Calculated properties

[PBEsol] GaAlBiScO6 (#146): transverse elastic wave velocity in the polycrystal = 3.378 km/s, Debye temperature (elastic) = 506.8 K
[r2SCAN+rVV10] AlGa3N3P (#8), (010) facet, t_film = 6.7 Å: E_vac − E_VBM = 5.6 eV
[r²SCAN] WZ aluminium arsenide, neutral Al vacancy (VAl), periodic cell with 72 atoms (remark: doubtful: the moment doesn't fit the electron count, so bands are partly filled on this k-mesh): theoretical max. energy gap near E_F = 1.673 eV, theoretical energy gap between occupied and unoccupied states = 0.000 eV [observed: undoped AlAs (F-43m): band gap 2.15 eV (300 K)]
[PET-MAD-S 1.6+D3(BJ) (machine-learned potential)] monoclinic Ga2S3 (Cc): formation enthalpy = -0.9 eV/atom [observed: formation enthalpy -122.8 kcal/mol, or -1.065 eV/atom (298 K)]